Zr$_2$Fe$_2$Co$_{15}$ [R$\bar{3}$m, #166]
functional: DFT (r2SCAN)
electric field gradient V$_{zz}$ at Zr: 3.70 ×10²¹ V/m²
asymmetry parameter of the electric field gradient at Zr: 0.00
magnitude of e²qQ/h at the Zr site: 15.7 MHz
highest nuclear quadrupole resonance frequency of zirconium: 4.72 MHz
electric field gradient V$_{zz}$ at Fe: 0.22 ×10²¹ V/m²
asymmetry parameter of the electric field gradient at Fe: 0.00

Y2NiAlSi [Imm2]
functional: DFT (r2SCAN)
electric field gradient V$_{zz}$ at Al: -0.38 ×10²¹ V/m²
asymmetry parameter of the electric field gradient at Al: 0.61
magnitude of e²qQ/h at the Al site: 1.35 MHz
highest nuclear quadrupole resonance frequency of aluminum: 0.381 MHz
electric field gradient V$_{zz}$ at Si: -3.05 ×10²¹ V/m²
asymmetry parameter of the electric field gradient at Si: 0.50

Ba$_3$GaO$_5$ [I4/mcm, #140]
functional: DFT (r2SCAN)
electric field gradient V$_{zz}$ at Ga: -3.44 ×10²¹ V/m²
asymmetry parameter of the electric field gradient at Ga: 0.00
magnitude of e²qQ/h at the Ga site: 14.2 MHz
highest nuclear quadrupole resonance frequency of gallium: 7.11 MHz

YSc$_2$Se [Cmcm, #63]
functional: DFT (r2SCAN)
electric field gradient V$_{zz}$ at Y: 7.45 ×10²¹ V/m²
asymmetry parameter of the electric field gradient at Y: 0.60
electric field gradient V$_{zz}$ at Sc: 1.31 ×10²¹ V/m²
asymmetry parameter of the electric field gradient at Sc: 0.75
magnitude of e²qQ/h at the Sc site: 6.95 MHz
highest nuclear quadrupole resonance frequency of scandium: 1.40 MHz

V$_4$Zn$_2$CN [P$\bar{3}$m1, #164]
functional: DFT (r2SCAN)
electric field gradient V$_{zz}$ at Zn: -7.20 ×10²¹ V/m²
asymmetry parameter of the electric field gradient at Zn: 0.02
magnitude of e²qQ/h at the Zn site: 21.2 MHz
highest nuclear quadrupole resonance frequency of zinc: 6.37 MHz
electric field gradient V$_{zz}$ at C: 0.19 ×10²¹ V/m²
asymmetry parameter of the electric field gradient at C: 0.04

Bi$_2$WO$_6$ [Aea2, #41]
functional: DFT (r2SCAN)
electric field gradient V$_{zz}$ at Bi: -43.7 ×10²¹ V/m²
asymmetry parameter of the electric field gradient at Bi: 0.44
magnitude of e²qQ/h at the Bi site: 445 MHz
highest nuclear quadrupole resonance frequency of bismuth: 73.1 MHz
electric field gradient V$_{zz}$ at W: -38.0 ×10²¹ V/m²
asymmetry parameter of the electric field gradient at W: 0.35

Ba$_2$VO$_4$ [P2$_1$/c, #14]
functional: r2SCAN+U
electric field gradient V$_{zz}$ at V: -4.74 ×10²¹ V/m²
asymmetry parameter of the electric field gradient at V: 0.33
magnitude of e²qQ/h at the V site: 5.96 MHz
highest nuclear quadrupole resonance frequency of vanadium: 1.26 MHz

TiRhPtCu [Pmmm, #47]
functional: DFT (r2SCAN)
electric field gradient V$_{zz}$ at Cu: -2.41 ×10²¹ V/m²
asymmetry parameter of the electric field gradient at Cu: 0.37
magnitude of e²qQ/h at the Cu site: 12.8 MHz
highest nuclear quadrupole resonance frequency of copper: 6.56 MHz

Ba$_2$AgIn [P4/mmm, #123]
functional: DFT (r2SCAN)
electric field gradient V$_{zz}$ at Ba: -1.86 ×10²¹ V/m²
asymmetry parameter of the electric field gradient at Ba: 0.00
magnitude of e²qQ/h at the Ba site: 10.6 MHz
highest nuclear quadrupole resonance frequency of barium: 5.30 MHz
electric field gradient V$_{zz}$ at Ag: -1.63 ×10²¹ V/m²
asymmetry parameter of the electric field gradient at Ag: 0.00

Na$_5$WO$_6$ [C2/m, #12]
functional: DFT (r2SCAN)
electric field gradient V$_{zz}$ at W: 3.08 ×10²¹ V/m²
asymmetry parameter of the electric field gradient at W: 0.38

CaMgIn$_2$ [Pnma, #62]
functional: DFT (r2SCAN)
electric field gradient V$_{zz}$ at Ca: 0.77 ×10²¹ V/m²
asymmetry parameter of the electric field gradient at Ca: 0.64
magnitude of e²qQ/h at the Ca site: 0.758 MHz
highest nuclear quadrupole resonance frequency of calcium: 0.155 MHz
electric field gradient V$_{zz}$ at Mg: 0.53 ×10²¹ V/m²
asymmetry parameter of the electric field gradient at Mg: 0.13

UCoAs$_2$ [P4/nmm, #129]
functional: DFT (r2SCAN)
electric field gradient V$_{zz}$ at Co: -0.17 ×10²¹ V/m²
asymmetry parameter of the electric field gradient at Co: 0.00
magnitude of e²qQ/h at the Co site: 1.75 MHz
highest nuclear quadrupole resonance frequency of cobalt: 0.375 MHz

Y$_2$ScRhAl$_3$Si$_2$ [Amm2, #38]
functional: DFT (r2SCAN)
electric field gradient V$_{zz}$ at Y: 2.82 ×10²¹ V/m²
asymmetry parameter of the electric field gradient at Y: 0.37
electric field gradient V$_{zz}$ at Sc: 1.33 ×10²¹ V/m²
asymmetry parameter of the electric field gradient at Sc: 0.49
magnitude of e²qQ/h at the Sc site: 7.09 MHz
highest nuclear quadrupole resonance frequency of scandium: 1.48 MHz

Y$_5$As$_4$Te [Immm, #71]
functional: r2SCAN+rVV10
electric field gradient V$_{zz}$ at Te: -6.30 ×10²¹ V/m²
asymmetry parameter of the electric field gradient at Te: 0.23

SrPdF$_4$ [Fddd, #70]
functional: DFT (r2SCAN)
electric field gradient V$_{zz}$ at Sr: -3.09 ×10²¹ V/m²
asymmetry parameter of the electric field gradient at Sr: 0.31
magnitude of e²qQ/h at the Sr site: 22.8 MHz
highest nuclear quadrupole resonance frequency of strontium: 3.76 MHz
electric field gradient V$_{zz}$ at F: 12.7 ×10²¹ V/m²
asymmetry parameter of the electric field gradient at F: 0.11

Sc$_2$Pd$_9$Cu [P4/mmm, #123]
functional: DFT (r2SCAN)
electric field gradient V$_{zz}$ at Sc: -0.28 ×10²¹ V/m²
asymmetry parameter of the electric field gradient at Sc: 0.00
magnitude of e²qQ/h at the Sc site: 1.49 MHz
highest nuclear quadrupole resonance frequency of scandium: 0.319 MHz
electric field gradient V$_{zz}$ at Cu: -0.46 ×10²¹ V/m²
asymmetry parameter of the electric field gradient at Cu: 0.00

CaY$_2$PtO$_6$ [P2$_1$/c, #14]
functional: DFT (r2SCAN)
electric field gradient V$_{zz}$ at Ca: -2.30 ×10²¹ V/m²
asymmetry parameter of the electric field gradient at Ca: 0.79
magnitude of e²qQ/h at the Ca site: 2.26 MHz
highest nuclear quadrupole resonance frequency of calcium: 0.453 MHz
electric field gradient V$_{zz}$ at Y: -10.9 ×10²¹ V/m²
asymmetry parameter of the electric field gradient at Y: 0.68

Y$_3$Sc [P6$_3$/mmc, #194]
functional: DFT (r2SCAN)
electric field gradient V$_{zz}$ at Y: -0.77 ×10²¹ V/m²
asymmetry parameter of the electric field gradient at Y: 0.80
electric field gradient V$_{zz}$ at Sc: 0.07 ×10²¹ V/m²
asymmetry parameter of the electric field gradient at Sc: 0.00
magnitude of e²qQ/h at the Sc site: 0.373 MHz
highest nuclear quadrupole resonance frequency of scandium: 0.080 MHz

Nb$_2$SiTe$_4$ [P2$_1$/c, #14]
functional: r2SCAN+rVV10
electric field gradient V$_{zz}$ at Si: -7.13 ×10²¹ V/m²
asymmetry parameter of the electric field gradient at Si: 0.57

Ba$_3$CaRuO$_6$ [R$\bar{3}$c, #167]
functional: DFT (r2SCAN)
electric field gradient V$_{zz}$ at Ba: -12.4 ×10²¹ V/m²
asymmetry parameter of the electric field gradient at Ba: 0.91
magnitude of e²qQ/h at the Ba site: 71.0 MHz
highest nuclear quadrupole resonance frequency of barium: 40.1 MHz
electric field gradient V$_{zz}$ at Ca: -6.20 ×10²¹ V/m²
asymmetry parameter of the electric field gradient at Ca: 0.00

BaYb2CuO5 [Pnma]
functional: r2SCAN+U
electric field gradient V$_{zz}$ at Ba: 10.7 ×10²¹ V/m²
asymmetry parameter of the electric field gradient at Ba: 0.08
magnitude of e²qQ/h at the Ba site: 61.1 MHz
highest nuclear quadrupole resonance frequency of barium: 30.6 MHz
electric field gradient V$_{zz}$ at Cu: -13.1 ×10²¹ V/m²
asymmetry parameter of the electric field gradient at Cu: 0.03

In₂UCl₄F₂ [C2/m]
functional: r2SCAN+rVV10
electric field gradient V$_{zz}$ at In: -1.46 ×10²¹ V/m²
asymmetry parameter of the electric field gradient at In: 0.48
magnitude of e²qQ/h at the In site: 27.3 MHz
highest nuclear quadrupole resonance frequency of indium: 4.47 MHz
electric field gradient V$_{zz}$ at Cl: -4.48 ×10²¹ V/m²
asymmetry parameter of the electric field gradient at Cl: 0.70

BaSrMgF6 [P-31c]
functional: DFT (r2SCAN)
electric field gradient V$_{zz}$ at F: 2.33 ×10²¹ V/m²
asymmetry parameter of the electric field gradient at F: 0.52

MoNi9Si2 [P4/mmm]
functional: DFT (r2SCAN)
electric field gradient V$_{zz}$ at Mo: 6.22 ×10²¹ V/m²
asymmetry parameter of the electric field gradient at Mo: 0.00
magnitude of e²qQ/h at the Mo site: 3.31 MHz
highest nuclear quadrupole resonance frequency of molybdenum: 0.992 MHz
electric field gradient V$_{zz}$ at Si: 0.18 ×10²¹ V/m²
asymmetry parameter of the electric field gradient at Si: 0.00